crystal & case & functional & remark & result \\
\hline
interstitial C atom beneath the θ-CuAl$_2$(001) surface with Al termination & 1.4 carbon atoms per nm², in the most stable of the sites lying 2.15 to 4.3 Å under the surface & BEEF-vdW on rescaled rev-vdW-DF2 geometries & the same calculation in rev-vdW-DF2 missed its lab check on pure metals & reaction energy for CH$_4$(g) → C(absorbed) + 2 H$_2$(g) (negative if exothermic) 2.63 eV; energy with respect to surface-adsorbed C 0.52 eV \\
gas-phase reaction Ga(NMe2)2(OH) → Ga(NMe2)(OH) + NMe2 & - & PBE0-D3(BJ) & - & d(Ga-N) to the leaving ligand in the reactant 1.810 Å; total WMBO to the leaving ligand 0.92; relaxed force constant of the dissociating bond 371 N/m; q$_{Bader}$(leaving ligand) in the reactant -0.54 e; unrelaxed electronic dissociation energy 300 kJ mol⁻¹ \\
initially bare RuAl(110), after adsorbing 16.0 H per nm² & 1.00 nm² cell & r²SCAN+rVV10 & r2SCAN+rVV10's magnetism here may be an artefact & mean Bader charge (added H bonded to 1 Al and 2 Ru) -0.42 e; mean H-Ru bond length (added H bonded to 1 Al and 2 Ru) 1.835 Å; mean H-Al bond length (added H bonded to 1 Al and 2 Ru) 1.932 Å \\
H-transfer step from adsorbed CH$_3$CH$_2$CH$_2$C to the Mo(110) surface, CH$_3$CH$_2$CH$_2$C* → CH$_3$CH$_2$CHC* + H* & - & rev-vdW-DF2 & not checked against measurements & reaction energy with each species adsorbed separately -0.22 eV \\
gadolinium and silicon co-doped monoclinic HfO$_2$ (P21/c) on 6.25% and 3.12% of cation sites respectively, with 1.56% of O sites vacant for charge compensation & relaxed lattice parameters and positions (zero stress), one Hf$_{29}$Gd$_2$SiO$_{63}$ SQS, no configurational averaging & PBEsol & not checked against measurements & energy relative to the polar orthorhombic Pca2_1 phase -45.6 meV per formula unit \\
chlorine adatom layer on the RhAl(110) surface exposing both aluminum and rhodium & 1.01 nm² of surface per periodic cell & RPBE//rev-vdW-DF2 & not checked against measurements & integral formation energy per adsorbate at 8.9 nm⁻², referred to gaseous Cl$_2$ -1.34 eV; integral formation energy per adsorbate at 11.9 nm⁻², referred to gaseous Cl$_2$ -0.80 eV \\
Ti-site co-substituted CaTiO$_3$ perovskite (1 Al + 1 Ta, 8-f.u. cell) & minimum-energy configuration among those sampled, fully optimized, P$\bar{1}$ symmetry, a ≤ b ≤ c in pseudocubic notation & PBEsol on r²SCAN+rVV10 geometries & this method missed its lab check & optical dielectric constant along the a axis 5.78; ε$_∞$ along b 5.81; ε$_∞$ along c 5.81 \\
(101) face of α-cristobalite (SiO$_2$) bearing 4.9 single silanol groups per square nanometre & ordered monolayer of the aminosilane C22H49NSi (O-H* + R-SiMe2(NMe2) → O-SiMe2R* + HNMe2, R = octadecyl), molecular coverage 2.45 nm⁻², 2 per periodic cell & r²SCAN+rVV10 on rev-vdW-DF2 geometries & not checked against measurements & ΔE$_{rxn}$ per molecule (vs uncoated surface + gas, negative if favourable) -2.09 eV \\
H⁻ + HOCO⁺ ion-pair channel of gas-phase HCOOH under electron impact & parent molecule: formic acid & B2GP-PLYP-D3(BJ)//ωB97X-D3(BJ) & not checked against measurements & minimum energy thermochemically required for the reaction at 0 K 11.63 eV \\
amorphous In-Ga-Zn-O (In:Ga:Zn = 5:1:6) & In atom (bonded to 5 O and 1 H; to 6 O without the defect; 2.08 Å from the defect) at an O vacancy holding one H (charge -1; as H on metal; the missing O was bonded to 3 In; nearest metals In at 1.9 Å, In at 2.2 Å, In at 2.4 Å, In at 2.5 Å and Ga at 3.6 Å) & r²SCAN & not checked against measurements; a learned potential made the glass; it may ionize in a larger cell; metals trap two of the electrons, and in HSE06 such forms are almost never as stable as charge +1; includes a lasting rearrangement of the glass; without the cell's charged background, about 0.2 eV higher per unit of positive charge; with the core hole its sign may differ & initial-state ΔBE(In 1s) vs. the In mean in the defect-free film 0.07 eV; initial-state In 1s core-level binding energy shift relative to the same atom in the defect-free structure 0.36 eV \\
bare AlN(10-10) & surface Al atom (bonded to 3 N, and to O of the adsorbate; 0.1 Å below the adsorbate-free surface's top heavy atom) beside intact adsorbed iPrOH, coverage 1.08 per nm² & r²SCAN on r²SCAN+rVV10 geometries & at best metastable, as a reacted form is lower & atoms-in-molecules (AIM) charge on Al in the ground state 2.41 e; Bader charge on core-ionised Al, counting the hole's positive charge 2.74 e \\
perovskite BaTiO3 & (111) film at 0% biaxial strain, space group Cm, pseudocubic axes a ≤ b ≤ c, single domain at 0 K and fixed strain & PBEsol & the same calculation in r2SCAN+rVV10 missed its lab check; functionals give different space groups; the cell is polar, so this may be a frozen ferroelectric's response & directionally averaged static relative permittivity ε$_r$ 57.8; static dielectric constant ε$_s$ normal to the film plane 66.7; static dielectric constant along a 67.5; static permittivity ε$_b$ 52.7; static permittivity ε$_c$ 53.1 \\